Computed values

According to HSE06 ΔSCF on r2SCAN geometries, an O atom (neighbours Ga at 1.84 Å (which has 4 O), Ga at 1.86 Å (4 O), Zn at 2.07 Å (5 O); H at 2.27 Å; 2.27 Å from the defect) at interstitial H (charge -1; as H on metal; nearest metals In at 1.8 Å, Ga at 1.9 Å, Ga at 2.5 Å, Ga at 2.8 Å and In at 3.8 Å) in amorphous InGaZnO$_4$ quenched at 3 K/ps (remark: not checked against measurements; a learned potential made the glass; usually not the lowest form at this charge; includes a lasting rearrangement of the glass; without the cell's charged background, about 0.2 eV higher per unit of positive charge) has a core-electron binding energy shift ΔCEBE of O 1s from the O mean in the defect-free film of -0.09 eV. According to PBEsol ΔSCF on r2SCAN+rVV10 geometries, an O atom (in C5H7O2; bonded to C, and to Si of the surface; O-C 1.27 Å, O-surface Si 1.92 Å) of reacted acetylacetone (enol) (split into C5H7O2 (on Si) and H (on O)) on dried non-crystalline SiO$_2$ with strained, surface-exposed Si and free OH at an areal density of 1.4 nm⁻² (adsorbed at an areal density of 0.69/nm²) (remark: not checked against measurements; one small patch, and a learned potential made the glass; the surface is metastable, as it has a lower form; other products may be lower) has a shift in oxygen 1s binding energy from that of oxygen bonded to carbon in acetylacetone vapor of 1.16 eV. According to PBEsol ΔSCF on r2SCAN+rVV10 geometries, an O atom (in CO; bonded to C) of the adsorbed product of the step CoCp(CO)2 → Co(C5H5)(CO)* + CO* on adsorbate-free Ir(111) (adsorbed at an areal density of 0.98/nm²) (remark: not checked against measurements; the product may have lower forms) has a core-level O 1s binding-energy shift (relative to O bonded to C in gaseous CoCp(CO)2, after adding the adsorbate-free surface's work function) of -3.17 eV. At the HSE06 ΔSCF on r2SCAN geometries level, the V$_{O}$–V$_{O}$ complex in monoclinic HfO$_2$ (P2$_1$/c, #14) (charge 0, on the O site with 4 Hf at 2.14 to 2.25 Å, atom: O with 4 Hf at 2.11 to 2.29 Å, 2.5 Å from the defect) (remark: such values missed their lab check) shows an O 1s binding energy shift with respect to the corresponding site in the pristine bulk of 0.04 eV and an O 1s XPS chemical shift vs. the mean of all oxygen sites in the defect-free crystal of 0.30 eV. According to HSE06 ΔSCF, an O atom (bonded to 1 Si at 1.65 Å, 1 Ga at 1.90 Å and 1 Zn at 2.17 Å; bonded to the added Si; 3.9 Å into the amorphous InGaZn4O7 from the interface) at Si on Zn's site with added H (charge +1; 2.6 Å into the amorphous InGaZn4O7 from the interface) in a stack of a-Al$_2$O$_3$/a-InGaZn$_4$O$_7$ stack (remark: atoms' shifts narrowly missed their lab check; one small model of the interface; includes a wider rearrangement of the stack) has an O 1s core-level shift with respect to the mean binding energy in the interior of a-InGaZn$_4$O$_7$ without the defect of 2.02 eV. At the r2SCAN ΔSCF level, an O atom (neighbours Zn at 1.90 Å (which has 4 O), Zn at 1.96 Å (4 O), In at 2.18 Å (5 O), In at 2.44 Å (6 O); 1.56 Å from the defect) at an O vacancy (charge +2; the missing O was bonded to 3 In and 2 Zn; nearest metals In at 2.0 Å, In at 2.4 Å, Zn at 2.5 Å, Zn at 2.7 Å and In at 2.7 Å) in amorphous In-Zn oxide (In:Zn = 1:1) (remark: not checked against measurements; a learned potential made the glass; without the cell's charged background, about 0.2 eV higher per unit of positive charge) shows a core-electron binding energy shift ΔCEBE of O 1s from the O mean in the defect-free film of 0.18 eV. At the r2SCAN ΔSCF level, an O atom (of a hydroxyl; neighbours Ga at 1.87 Å (which has 4 O), Ga at 1.95 Å (5 O); H at 1.002 Å; 1.0 Å from the defect) at interstitial H (charge +1; as a hydroxyl; nearest metals Ga at 2.4 Å, Ga at 2.4 Å, Ga at 2.7 Å, Ga at 2.7 Å and Ga at 2.7 Å) in glassy Ga$_2$O$_3$ (remark: a learned potential made the glass; without the cell's charged background, about 0.2 eV higher per unit of positive charge) shows a core-electron binding energy shift ΔCEBE of O 1s from the O mean in the defect-free film of 1.01 eV. According to RPBE ΔSCF on r2SCAN+rVV10 geometries, an O atom (bonded to H and C, and to Rh of the surface; donating an H bond to O) of intact adsorbed hexafluoroacetylacetone (enol) on bare Rh(111) (coverage 1.01 per nm²) (remark: not checked against measurements) has a core-level O 1s binding-energy shift (relative to O bonded to H and C in gaseous Hhfac, after adding the adsorbate-free surface's work function) of -2.96 eV. At the r2SCAN ΔSCF level, an O atom (of a hydroxyl; neighbours In at 2.20 Å (which has 5 O), In at 2.32 Å (4 O), In at 2.33 Å (6 O); H at 1.021 Å; 1.02 Å from the defect) at interstitial H (charge -1; as a hydroxyl; nearest metals In at 2.5 Å, In at 2.7 Å, Ga at 2.8 Å, In at 2.8 Å and In at 2.9 Å) in amorphous indium gallium zinc oxide with an atomic ratio of In:Ga:Zn = 2:2:1 (remark: a learned potential made the glass; metals trap two of the electrons, and in HSE06 such forms are almost never as stable as charge +1; without the cell's charged background, about 0.2 eV higher per unit of positive charge) shows a core-electron binding energy shift ΔCEBE of O 1s from the O mean in the defect-free film of 0.76 eV. According to PBEsol ΔSCF on HSE06+D3(BJ) geometries, an O atom (bonded to 4 Al at 1.87 to 2.25 Å; 3.1 Å into the amorphous Al2O3 from the interface) in a stack of a-Al$_2$O$_3$ on monolayer MoS$_2$ (remark: atoms' shifts narrowly missed their lab check; one small model of the interface) has an O 1s BE shift (reference: mean peak position inside the amorphous Al$_2$O$_3$ film) of -0.43 eV, an O 1s XPS shift (initial-state part, referenced to the average peak position inside the amorphous Al$_2$O$_3$ film) of -0.05 eV and an O 1s final-state shift vs. the mean BE inside the a-Al$_2$O$_3$ layer of -0.38 eV. According to PBEsol ΔSCF on r2SCAN geometries, O on Se's site next to a vacancy of W in 2H-WSe2 (P63/mmc) (2H polytype, at the measured lattice, charge -2, atom: O with 2 W at 1.95 to 1.97 Å, part of the defect) (remark: such values missed their lab check; the ground state's spin is unsure; less sure, as charge may have moved towards the hole) has a ΔE$_B$(O 1s) relative to O_Se (q = 0) of -1.74 eV. At the r2SCAN ΔSCF on r2SCAN+rVV10 geometries level, an O atom (bonded to H and C, and to Al of the surface) of intact adsorbed iPrOH on F-terminated amorphous Al$_2$O$_3$ (7.2 F nm⁻²) (adsorbed at an areal density of 0.90/nm²) (remark: not checked against measurements; one small patch, and a learned potential made the glass; the surface is metastable, as it has a lower form) shows a core-level O 1s binding-energy shift (relative to O bonded to H and C in gaseous iPrOH) of 2.28 eV, an initial-state part of the O 1s shift (relative to O bonded to H and C in gaseous iPrOH) of 3.40 eV and a final-state (screening) part of the O 1s shift (relative to O bonded to H and C in gaseous iPrOH) of -1.12 eV. At the HSE06 ΔSCF on r2SCAN geometries level, the O atom (of those within 4 Å) whose 1s level changes most at an O vacancy holding one H (charge +1) in a-InZnO (In:Zn = 1:2) (remark: not checked against measurements; a learned potential made the glass; without the cell's charged background, about 0.2 eV higher per unit of positive charge; some sites include a lasting rearrangement of the glass) shows an average O 1s binding energy shift of 6 sites with respect to the O average in the defect-free film of 0.13 eV, an O 1s chemical shift with respect to the average O 1s binding energy in the defect-free film, lowest of 6 sites of -0.20 eV and a XPS binding-energy shift of O 1s from the oxygen average in the defect-free film (highest value among 6 sites) of 0.47 eV. According to r2SCAN ΔSCF on r2SCAN+rVV10 geometries, an O atom (in C7H12HfNO; bonded to H and Hf, and to Zr of the surface; accepting an H bond from O) of the adsorbed product of the step O-Hf(C5H5)(NMe2)2* + H2O → O-Hf(C5H5)(NMe2)(OH)* + HNMe2 (earlier: HfCp(NMe2)3 binds at O-H and loses NMe2 as HNMe2) on monoclinic ZrO$_2$(-111) hydroxylated to 4.5 bridged OH groups/nm² (adsorbed at an areal density of 0.75/nm²) (remark: not checked against measurements; the product may have lower forms) has an O 1s core-level shift with respect to O bound to 2 H atoms in gaseous H$_2$O of -3.17 eV, an initial-state term of ΔE$_B$(O 1s) relative to O attached to 2 H in H$_2$O gas of 0.26 eV and a final-state contribution to the O 1s core-level shift relative to O bonded to 2 H in gas-phase H$_2$O of -3.43 eV. At the LAK ΔSCF on r2SCAN geometries level, an O atom (neighbours Ga at 1.85 Å (which has 4 O), Ga at 1.88 Å (4 O), In at 2.12 Å (5 O); 3.12 Å from the defect) at an O vacancy (charge +2; the missing O was bonded to 1 In and 2 Ga; nearest metals Ga at 2.2 Å, In at 2.6 Å, Ga at 3.0 Å, Zn at 3.4 Å and In at 3.5 Å) in amorphous indium gallium zinc oxide with an atomic ratio of In:Ga:Zn = 1:3:2 (remark: not checked against measurements; a learned potential made the glass; includes a lasting rearrangement of the glass; without the cell's charged background, about 0.2 eV higher per unit of positive charge) shows a core-electron binding energy shift ΔCEBE of O 1s from the O mean in the defect-free film of 0.32 eV. According to PBEsol ΔSCF on HSE06 geometries, an O atom (bonded to 2 Si at 1.65 to 1.66 Å with an angle of 148°; 3.7 Å from the defect's centre; 0.2 Å into the Si0.75Ge0.25 from the interface) at interstitial H (charge -1; 3.4 Å into the Si0.75Ge0.25 from the interface) in a stack of SiO2 on Si0.75Ge0.25(001) strained to Si (remark: atoms' shifts narrowly missed their lab check; one small model of the interface; the alloy is an ordered stand-in; includes this model's interface dipole) has an O 1s core-level shift with respect to the mean binding energy in the interior of a-SiO$_2$ without the defect of -1.50 eV, an O 1s ΔBE (initial-state part, ref. mean BE inside a-SiO$_2$ without the defect) of -0.08 eV and a screening contribution to the O 1s binding-energy shift with respect to the average inside the a-SiO$_2$ without the defect of -1.42 eV. At the r2SCAN ΔSCF on r2SCAN+rVV10 geometries level, an O atom (bonded to H and C) of intact adsorbed acetic acid on Ge(100)-p(2×2) (clean, buckled dimers) (adsorbed at an areal density of 0.78/nm²) (remark: not checked against measurements; less sure, as electrons probably drifted into a level that the hole pulls down) shows a ΔBE(O 1s) vs. O bonded to H and C in AcOH(g) of -1.24 eV and a final-state (screening) part of the O 1s shift (relative to O bonded to H and C in gaseous AcOH) of -2.71 eV. According to r2SCAN ΔSCF, an added O atom (bonded to 2 Ti at 1.87 to 1.90 Å and 1 Hf at 2.09 Å; 1.5 Å into the amorphous HfO2 from the electrode's outer plane) at interstitial O (1.5 Å into the amorphous HfO2 from the electrode's outer plane) in a stack of TiN(001)/amorphous HfO$_2$/TiN(001) with an excess of 5.2 O atoms nm⁻² (remark: atoms' shifts narrowly missed their lab check; one small model of the interface; the stack has a lower, rebuilt form; includes a wider rearrangement of the stack; atoms move off their sites; the shift's zero is unsure by a few tenths of an eV) has an O 1s BE shift (reference: mean peak position in defect-free amorphous HfO$_2$, 3–5.5 Å from the metal) of -0.34 eV. At the r2SCAN ΔSCF level, an O atom (neighbours Ga at 1.87 Å (which has 4 O), Zn at 1.95 Å (4 O), Zn at 2.03 Å (5 O), Zn at 2.20 Å (5 O); 3.74 Å from the defect) at an O vacancy (charge +2; the missing O was bonded to 1 In, 1 Ga and 1 Zn; nearest metals Ga at 1.9 Å, In at 2.1 Å, Zn at 2.3 Å, Zn at 3.2 Å and Zn at 3.3 Å) in amorphous indium gallium zinc oxide with an atomic ratio of In:Ga:Zn = 1:1:4 (remark: not checked against measurements; a learned potential made the glass; includes a lasting rearrangement of the glass; without the cell's charged background, about 0.2 eV higher per unit of positive charge) shows a core-electron binding energy shift ΔCEBE of O 1s from the O mean in the defect-free film of 0.63 eV. At the PBEsol ΔSCF on r2SCAN+rVV10 geometries level, an O atom (in C6H15O3Si; bonded to C and Si) of reacted Si(OEt)4 (split into C6H15O3Si (on W) and C2H5O (on W)) on adsorbate-free W(110) (adsorbed at an areal density of 0.88/nm²) (remark: not checked against measurements; other products may be lower) shows a core-level O 1s binding-energy shift (relative to O bonded to C and Si in gaseous Si(OEt)4, after adding the adsorbate-free surface's work function) of -0.76 eV. According to r2SCAN ΔSCF, an O atom (bonded to 2 Hf at 2.03 to 2.13 Å and 1 Ti at 2.08 Å; 2.8 Å from the defect's centre; 2.1 Å into the amorphous HfO2 from the electrode's outer plane) at an O vacancy (2.1 Å into the amorphous HfO2 from the electrode's outer plane) in a stack of a-HfO$_2$/a-SiO$_2$ between TiN(001) electrodes with 1.7 extra O atoms per nm² (remark: atoms' shifts narrowly missed their lab check; one small model of the interface; includes a wider rearrangement of the stack; atoms move off their sites) has a ΔBE (O 1s, same atom, with defect minus without) of -0.05 eV. At the r2SCAN ΔSCF on r2SCAN+rVV10 geometries level, an O atom (in C5MoO5; bonded to C; one of 5 alike) of the adsorbed product of the step Mo(CO)6 → Mo(CO)5* + CO* on adsorbate-free Al(111) (adsorbed at an areal density of 0.91/nm²) (remark: not checked against measurements; the product may have lower forms) shows an O 1s XPS chemical shift (work function of the adsorbate-free surface added) from O bound to C in gas-phase molybdenum hexacarbonyl of -2.95 eV, an initial-state part of the O 1s shift (relative to O bonded to C in gaseous hexacarbonylmolybdenum, after adding the adsorbate-free surface's work function) of -0.54 eV and a final-state (screening) part of the O 1s shift (relative to O bonded to C in gaseous hexacarbonylmolybdenum, after adding the adsorbate-free surface's work function) of -2.41 eV. At the HSE06 ΔSCF on r2SCAN geometries level, an O atom (of a hydroxyl; neighbours Zn at 2.00 Å (which has 4 O), In at 2.14 Å (5 O), In at 2.15 Å (5 O); H at 0.980 Å; 0.98 Å from the defect) at an O vacancy holding two H (charge +2; as one H on metal and a hydroxyl; the missing O was bonded to 1 In and 3 Zn; nearest metals Zn at 1.7 Å, Zn at 2.2 Å, Zn at 2.2 Å, In at 2.5 Å and Zn at 3.0 Å) in amorphous indium gallium zinc oxide with an atomic ratio of In:Ga:Zn = 2:1:3 (remark: a learned potential made the glass; without the cell's charged background, about 0.2 eV higher per unit of positive charge) shows a core-electron binding energy shift ΔCEBE of O 1s from the O mean in the defect-free film of 2.03 eV. At the r2SCAN ΔSCF on HSE06 geometries level, an O atom (bonded to 2 Si at 1.65 to 1.66 Å with an angle of 140°; 1.7 Å from the defect's centre; at the Si/SiO2 interface at the channel's lower face) at a Si dangling bond (backed by two Si and one O) (charge 0; spin moment 1 μB; 0.4 Å into the Si from the Si/SiO2 interface at the channel's lower face) in a stack of Si(001)-supported HfO$_2$/SiO$_2$ containing La dopants (remark: atoms' shifts narrowly missed their lab check; one small model of the interface; the mean of any spin-split line) shows a shift in the oxygen 1s binding energy from its average in the interior of the amorphous SiO$_2$ on the channel's upper face in the structure without the defect of -1.30 eV.